Calculated properties

Pd3Zn (P4/mmm) by r²SCAN → ωp,mid/ωp,max (principal values) 1, fraction of incident solar radiation absorbed by a flat surface 34 %, visible light transmittance of a film 10 nm thick 27 %, localised surface plasmon Q factor (−ε1/ε2) for 532 nm light 0.44, R(532 nm) 58 %, difference in reflectivity between polarization directions at a wavelength of 532 nm 3 points
Y3PtO (No. 63) by r²SCAN → crystallographic density Dx 7.66 g/cm^3, E_hull (compound itself excluded from the hull) 63 meV atom⁻¹, cohesion energy 6.00 eV atom⁻¹, D(EF) 0.67 per eV per atom
Bi2SnTe4 (No. 166) by HSE06+D3 → computed smallest valence-to-conduction band separation at the same k-point 0.62 eV, crystallographic density Dx 7.78 g/cm^3, E_hull (compound itself excluded from the hull) -1 meV atom⁻¹; vs experimental value: density 7.49 g/cm³ (trigonal, calculated from lattice parameters)
IGZO (No. 160) by r²SCAN, of the electrons alone, at long wavelengths → birefringence 0.010, RI 2.022
Ca2PdGa7 (No. 115) by r²SCAN, with independent particles → extinction coefficient k of the film at 193 nm 2.19, Re(ñ) of the film at 193 nm 0.84
Zn3CoFe8O16 (P-4m2) by Boltzmann equation in r²SCAN+U (remark: without scattering by spins) → κL,max/κL,min at 300 K from the r²SCAN+U phonon BTE 1.00, smallest principal value of the lattice thermal conductivity tensor at 300 K from the Boltzmann transport equation with r²SCAN+U 19.70 W/(m K), directionally averaged κL at 300 K (BTE, r2SCAN+U) 19.75 W/(m K)
Cr2Se3 (P-31c), (11-20) surface by r²SCAN → surface formation energy 0.78 J/m²
CsSbS2 (No. 14) by AMSET without the carriers' screening of phonons (r²SCAN's bands fitted to HSE06's, with spin-orbit coupling) → electron mobility at 600 K (AMSET) 4 cm²/(V s), n-type PF_max at 600 K calculated with AMSET 2.9 μW/(cm K²), n-type Seebeck coefficient S (10¹⁹ cm⁻³, 600 K, AMSET) -412 μV/K, peak n-type ZT at 600 K with an assumed lattice thermal conductivity 0.16, AMSET-calculated n-type mobility at 600 K along the axis with the second-highest mobility 1 cm²/(V s), inverse electron lifetime due to polar phonons in the impurity-free crystal at 600 K 643.7 per ps
ZrVF6 (Fm-3m), temperature: 300 by Boltzmann equation in the hybrid HSE06 (remark: without scattering by spins) → direction-averaged lattice thermal conductivity κ_lat at 300 K from the HSE06 phonon BTE 4.91 W/(m K), κL along the lowest-κ direction at 300 K (HSE06, BTE) 4.91 W/(m K), ratio of κL along the most conductive direction to that along the least conductive at 300 K (Boltzmann transport, HSE06) 1.00
MgPd2Sb (No. 225) by r²SCAN → bulk modulus B0 118 GPa
Ta2Ga3Al3 (No. 115) by the bands' velocities (r²SCAN, with PBEsol's spin-orbit correction) → ħω_p (r2SCAN, incl. any SOC correction) 1.65 eV
Fe13Co3 (P4/mmm) by r²SCAN → crystallographic density Dx 8.16 g/cm^3, E_hull (compound itself excluded from the hull) 6 meV atom⁻¹, cohesion energy 4.77 eV atom⁻¹, D(EF) 0.45 per eV per atom
Cu2CdSiSe2S2 (No. 5) by r²SCAN → ΔEf -0.55 eV atom⁻¹
chalcopyrite ZnSiAs2 (I-42d) by HSE06 with spin-orbit coupling → HSE06 direct–fundamental gap difference including SOC 0.00 eV, decrease in the HSE06 bandgap on including SOC 0.07 eV
CdGaAsS (No. 160) by r²SCAN+rVV10 → crystallographic density Dx 5.08 g/cm^3, E_hull (compound itself excluded from the hull) 11 meV atom⁻¹, cohesion energy 3.23 eV atom⁻¹
NaSrLaF6 (P3), (10-11) surface by r²SCAN → surface formation energy 0.66 J/m²